Computed values

* coesite (SiO2), substitutional bismuth impurity at the silicon site (Bi(Si)) (site 2 of 2), site fraction 1/8: HSE06 calculated widest DOS gap near the Fermi level EF 4.045 eV, calculated highest occupied to lowest unoccupied eigenvalue gap 1.565 eV, cell spin magnetic moment 1 μ_B, maximum site-projected spin moment 0.239 μ_B; vs lab value: undoped SiO2 (phase not stated): band gap 8.95 eV
* GaAl3N3P in #6, substitutional cadmium impurity at the gallium site (Cd(Ga)), site fraction 1/4: PBE0 (remark: doubtful) calculated widest DOS gap near the Fermi level EF 1.087 eV, cell spin magnetic moment 0.000 μ_B, maximum site-projected spin moment 0.000 μ_B
* cesium calcium iodide (CsCaI3) in #63, substitutional tellurium impurity at the iodine site (Te(I)) (5-fold site), site fraction 1/18: r2SCAN calculated widest DOS gap near the Fermi level EF 2.596 eV, calculated highest occupied to lowest unoccupied eigenvalue gap 1.002 eV
* In5Al2As4Sb3 in #8: PBE0 calculated widest DOS gap near the Fermi level EF 1.100 eV, calculated highest occupied to lowest unoccupied eigenvalue gap 1.100 eV